First-principles data

Crystal	Space group	Case	Method	Remark	Result	measured
gaseous MnS	-	name: manganese monosulfide	ωB97X-D3(BJ)	-	Hirshfeld charge on the Mn atom 0.46 e; Hirshfeld charge on the S atom -0.46 e; Hirshfeld spin population on the Mn atom 4.79; Hirshfeld spin population on the S atom 0.21	-
(Sc, Ta) co-doped monoclinic ZrO2 (P21/c) with 6.25% Sc and 6.25% Ta on the cation sites	-	zero stress, one Zr28Sc2Ta2O64 special quasirandom structure (SQS)	r²SCAN	-	mean static permittivity (at fixed strain) 20.4; lowest principal static permittivity (at fixed strain) 16.7; middle principal static permittivity (at fixed strain) 21.4; highest principal static permittivity (at fixed strain) 23.1	-
α-tin(II) oxide	P4/nmm	P_i defect	r2SCAN+rVV10 with HSE06 band edges + a hydrogenic model with r2SCAN's band mass	an unsure finite-size correction; a lower state may be missing; this method missed its lab check	transition level above valence band (0/-1) 0.11 eV; transition level below conduction band (0/-1) 0.16 eV	-
Ir(MeCp)(chd) adsorbed on Ir(211)	-	chd: 1,3-cyclohexadiene	rev-vdW-DF2	this method missed its lab check on binding energies; some starts fell apart, so it may be short-lived	harmonic free energy of adsorption at 10 Pa (200 °C) -3.44 eV; harmonic free energy of adsorption at 10 Pa (300 °C) -3.12 eV; harmonic free energy of adsorption at 10 Pa (400 °C) -2.80 eV	-
hydroxylated MgO(111), with 13.1 bridging OH per nm²	-	reaction OH* + aniline → NHPh* + H2O (surface group's replacement), 0.91 nm² cell	transition-state theory on ωB97M-V//r2SCAN+rVV10	not checked against measurements; a lower path may exist; the product isn't quite the equation's	log10 of the rate constant of crossing the barrier in s⁻¹ (from the adsorbed state, 100 °C) -23.8; log10 of the rate constant of crossing the barrier in s⁻¹ (from the adsorbed state, 200 °C) -16.2; log10 of the rate constant of crossing the barrier in s⁻¹ (from the adsorbed state, 300 °C) -11.2; log10 of the rate constant of crossing the barrier in s⁻¹ (from the adsorbed state, 400 °C) -7.7	-
cubic gallium monoarsenide	-	C_i defect	HSE06	a lower state may be missing; spin-orbit coupling matters here, and is left out; this method missed its lab check	transition level above valence band (+1/0) 0.55 eV; transition level below conduction band (+1/0) 0.80 eV; transition level above valence band (0/-1) 1.05 eV; transition level below conduction band (0/-1) 0.31 eV	-
Br adlayer on the mixed Hf/N-terminated HfN(100) surface	-	A = 1.03 nm²	RPBE//rev-vdW-DF2	not checked against measurements; the program warned about an electronic state	mean formation energy per adsorbate (8.8 per nm², against Br2(g)) -1.97 eV	-
Ru(0001) slab with an ordered (2×2) overlayer of O adatoms in threefold hcp positions (¼ monolayer)	-	surface Ru atom (bonded to 9 Ru, and to F of the adsorbate; 1.2 Å below the adsorbate-free surface's top heavy atom) beside reacted NF3 (split into FN (on Ru) and 2 × F (on Ru)), adsorption density 0.99 nm⁻²	PBEsol ΔSCF on r2SCAN+rVV10 geometries	its lab check passed, but had no case like this; other products may be lower	core-level Ru 3d5/2 binding energy (from the Fermi level, calibrated to one measured line) 280.07 eV; core-level Ru 3d5/2 binding-energy shift (relative to the substrate's own line) 0.08 eV	-
amorphous In-Ga-Zn oxide (In:Ga:Zn = 3:2:1)	-	36 In atoms, defect-free, quenched sample 2	r²SCAN	such values missed their lab check, which had only other elements; a learned potential made the glass	mean size of the quadrupole coupling C_Q of ¹¹⁵In (over all) 213 MHz; mean size of the quadrupole coupling C_Q of ¹¹⁵In (over the 16 bonded to 5 O) 210 MHz; mean size of the quadrupole coupling C_Q of ¹¹⁵In (over the 18 bonded to 6 O) 206 MHz	-
Pca2₁ ZrO2 with 18.8% Sn on the cation sites	-	zero stress, one Zr26Sn6O64 special quasirandom structure (SQS)	r2SCAN+rVV10	-	mean Bader charge of Sn 2.59 e; mean Bader charge of Zr 2.69 e; mean Bader charge of O -1.34 e	-
added gallium atom in amorphous SiO2 of normal density made by bond switching	-	charge state +1, averaged over the lowest-energy site in each cell	r²SCAN	the glass is a bond-switching model	Bader charge of Ga 0.88 e; net spin moment 0 μB	-
wurtzite-structure Al0.67Sc0.33N with 8.33% of its cation sites occupied by Ga	-	(0001) film, equibiaxial strain -2%, one SQS realization (Al28Sc16Ga4N48), lowest unconstrained path found for polarization switching in 48 f.u.	LDA	not checked against measurements	switching barrier 76.0 meV per formula unit	-
the gas-phase insertion ScBr3 + SiH2 → Sc(SiH2Br)Br2	-	-	ωB97X-D3(BJ)	the bond is only partly broken in the product	reaction entropy at 298 K and 1 bar -148.2 J/(mol K); zero-point contribution to the reaction enthalpy 14.2 kJ/mol	-
initially bare Si(111), with adatoms and rest atoms (2×2), after adsorbing 11.7 H per nm²	-	reaction 1/2 H2(g) → H(surface), 1.53 nm² cell	RPBE//r2SCAN+rVV10	r2SCAN+rVV10 missed its lab check on metals; a rebuilt layer, which a real surface needn't reach	mean reaction energy (from zero up to this coverage) -0.57 eV; mean reaction energy (from 10.4 per nm² up to this coverage) -0.07 eV	-
the reaction CuI* + Zn* → ZnI* + Cu* on Cu(111)	-	-	harmonic transition-state theory on rev-vdW-DF2	this method missed its lab check on barriers; no saddle, and the path may rise further	log10 of the forward rate constant in s⁻¹ (200 °C, per site at unit coverages) 10.6; log10 of the forward rate constant in s⁻¹ (300 °C, per site at unit coverages) 11.1; log10 of the forward rate constant in s⁻¹ (400 °C, per site at unit coverages) 11.4; log10 of the backward rate constant in s⁻¹ (300 °C, per site at unit coverages) 13.1	-
β-ZrF4(100) with one added ZrF4 unit	-	reaction Zr* + 4 F* + 4 SiCl4(g) → ZrCl4(g) + 4 SiFCl3(g) at the added Zr atom (originally bonded to 6 F), cell area 1.54 nm²	ωB97M-V//r2SCAN+rVV10	r2SCAN+rVV10 missed its lab check on which materials etch	overall reaction energy per atom removed 0.83 eV	-
platinum (Pt)	Fm-3m	calcium replacing platinum at the intrinsic stacking fault on the (111) plane	r²SCAN	this method missed its lab check	change in the fault energy per 1% of sites (estimated for a dilute random solution) -16.1 mJ/m²	-
(001) slab in vacuum with 3 cation layers cleaved from bulk α-PbO2-type TiO2 (space group Pbcn)	-	indexing cell: 4.5 × 5.5 × 4.9 Å, adsorbates: none	one-shot HSE06 on r2SCAN+rVV10 orbitals and geometries	this method missed its lab check; the k-mesh can miss a band edge	ionisation energy (from the bulk band edge, mean of both faces) 8.16 eV	-
SiC	P63mc	single Shockley stacking fault (4,2) on (0001), 6H polytype, Zhdanov numbers counted towards the Si face, with 2×10²⁰ free holes per cm³	r²SCAN	-	expansion normal to the fault 0.00 Å	-
clean Si0.5Ge0.5(100)-p(2×2) with buckled dimers	-	C atom (bonded to H and 2 C) of intact adsorbed hexafluoroacetylacetone (enol), adsorption density 0.82 nm⁻²	PBEsol ΔSCF on r2SCAN+rVV10 geometries	its lab check passed, but had no case like this; one random arrangement of the alloy; less sure, as electrons probably drifted into a level that the hole pulls down	core-level C 1s binding energy (from the vacuum level of the adsorbate-free surface, calibrated to one measured line) 289.54 eV	-
(013) twin boundary in m-HfO2	-	-	PBEsol	not checked against measurements; a lower structure may exist; the work of separation may be too high; may not be converged; may depend on the cell's size	work of separation 2.10 J/m²	-
SiH/MoSi2(110) adlayer (tetragonal, Mo/Si-terminated substrate)	-	A = 1.25 nm²	rev-vdW-DF2	-	work function (13.6 per nm²) 4.50 eV; mean Bader charge per adsorbate (13.6 per nm²) -0.05 e; work function (16.8 per nm²) 4.48 eV; mean Bader charge per adsorbate (16.8 per nm²) -0.04 e	-
a-InGaZnO4 model prepared by cooling at 270 K/ps	-	Zn atom (neighbours O at 1.88, 1.88 and 2.00 Å; nearest metal Ga at 3.11 Å; 2.64 Å from the defect) at interstitial H (charge +1; as a hydroxyl; nearest metals Zn at 2.6 Å, In at 2.6 Å, In at 2.7 Å, Ga at 3.4 Å and Ga at 3.4 Å)	HSE06 on r2SCAN geometries	such values missed their lab check; a learned potential made the glass	quadrupole coupling C_Q of ⁶⁷Zn 45.0 MHz; field-gradient asymmetry η 0.75	-
reaction Mo((CH3)3CN)2(N(CH3)2)2(g) + 12 H2O(g) → Mo(s) + 12 CO(g) + 27 H2(g) + 2 N2(g)	-	-	ωB97M(2) with measured sublimation enthalpies	the same calculation in ωB97M-V missed its lab check	reaction enthalpy at 298 K 17.80 eV	-
freestanding (001)-oriented ZrO2 thin film 3 cation layers thick, cut from the ferroelectric orthorhombic Pca2_1 phase	-	P ∥ c, 1×2 cell, 1 O²⁻ moved (P− face → P+ face) per 53 Å²	HSE06 on r2SCAN+rVV10 geometries	this method missed its lab check; it may have no barrier to the lower form; only metastable; the k-mesh can miss a band edge	ionisation energy (from the bulk band edge, polarization's positive face) 9.14 eV; ionisation energy (from the bulk band edge, polarization's negative face) 8.38 eV	-
Sn-doped t-HfO2 (P42/nmc, 25% Sn on cation sites)	-	zero stress, one Hf24Sn8O64 special quasirandom structure (SQS)	LDA	not checked against measurements	mean optical permittivity 5.09	-
tantalum disilicide (TaSi2)	P6222	Si_i defect	r²SCAN	not checked against measurements	migration volume (along c) -1.8 Å³; Vineyard attempt frequency (along c) 30 THz; magnitude of the saddle's imaginary frequency (along c) 1.2 THz	-
cubic rhenium(VI) oxide	-	-	RPBE	-	lattice constant a 3.793 Å	a = 3.75 Å (cubic ReO3 type, approximate value)
two-atom system of uncharged Ni and Ru in free space	-	energetically most favorable electronic state identified	scalar-relativistic r2SCAN	-	energy of the next electron configuration found above the lowest (1.6 Å apart) 0.35 eV; energy of the next electron configuration found above the lowest (1.8 Å apart) 0.58 eV; energy of the next electron configuration found above the lowest (2 Å apart) 0.48 eV	-
interstitial H in amorphous In-Ga-Zn-O with an In:Ga:Zn atomic ratio of 5:1:6	-	number of atoms: 162, sample index: 1	HSE06 (relaxed in HSE06)	a learned potential made the glass; not checked against measurements; the RPA puts such levels lower in energy; the trap may ionise in a larger cell	transition level below conduction band (+1/-1, between each charge's most stable site) -0.81 eV	-
wurtzite aluminium nitride	P63mc	Cd_Al defect, charge state -1	PBEsol	from a small supercell, whose images affect the defect strongly	on-site force constant of Cd (softest direction) 13.1 eV/Å²; on-site force constant of Cd (intermediate direction) 13.4 eV/Å²; on-site force constant of Cd (stiffest direction) 13.4 eV/Å²	-
Si-Si bond cleavage in Si(OH)3-SiH3 (a cluster model of silicon) by HF in aqueous solution	-	1 further explicit water, etchant at 1 mol/L, associative path	LC-ωPBE-D3(BJ)/SMD//B3LYP-D4	this method missed its lab check	Gibbs energy of the reactant complex relative to the separated reactants (25 °C) 20.8 kJ/mol; Gibbs energy of the first transition state relative to the separated reactants (Si-F forms and 2 H transfers, 25 °C) 80.5 kJ/mol; Gibbs energy of the intermediate relative to the separated reactants (adduct, 25 °C) 20.7 kJ/mol; Gibbs energy of the second transition state relative to the separated reactants (Si-Si breaks and H transfer, 25 °C) 116.0 kJ/mol; Gibbs energy of the product complex relative to the separated reactants (25 °C) -101.5 kJ/mol	-